Computed values

(101) face of alpha-cristobalite SiO2 carrying 4.9 hydroxyls per square nanometre as single silanols, Si atom (in SiH2; bonded to 2 H, and to O and Si of the surface) of reacted SiH2 (turned into H3OSi (with OH from the slab, on Si)), coverage 0.61 per nm²; HSE06 ΔSCF on r2SCAN+rVV10 geometries (remark: its lab check passed, but had no case like this; other products may be lower); core-level Si 2p3/2 binding energy (from the vacuum level of the adsorbate-free surface, calibrated to one measured line): 106.85 eV; core-level Si 2p3/2 binding-energy shift (relative to the substrate's own line): -1.84 eV
Br-terminated Si(100)-(2×1) (one Br per dimer atom), surface Si atom (bonded to 4 Si; 3.3 Å below the surface's top heavy atom; one of 8 alike); r2SCAN ΔSCF on r2SCAN+rVV10 geometries (remark: its lab check passed, but had no case like this); core-level Si 2p3/2 binding energy (from the vacuum level, calibrated to one measured line): 104.61 eV; core-level Si 2p3/2 binding-energy shift (relative to the substrate's own line): -0.07 eV; initial-state part of the Si 2p3/2 shift (relative to the substrate's own line): -0.11 eV; final-state (screening) part of the Si 2p3/2 shift (relative to the substrate's own line): 0.04 eV
clean NiSi(010) slab (Miller indices referred to the Pnma cell with b shortest), surface Si atom (bonded to 4 Ni and Si, and to Cl of the adsorbate; 0.1 Å above the adsorbate-free surface's top heavy atom) beside reacted MoOCl4 (split into Cl3MoO (on Ni and Si) and Cl (on Si)), coverage 0.89 per nm²; r2SCAN ΔSCF on r2SCAN+rVV10 geometries (remark: its lab check passed, but had no case like this; the thin slab distorts; the surface is metastable, as it has a lower form; other products may be lower); core-level Si 2p3/2 binding energy (from the Fermi level, calibrated to one measured line): 99.77 eV; core-level Si 2p3/2 binding-energy shift (relative to the substrate's own line): 0.20 eV; initial-state part of the Si 2p3/2 shift (relative to the substrate's own line): 0.14 eV; final-state (screening) part of the Si 2p3/2 shift (relative to the substrate's own line): 0.06 eV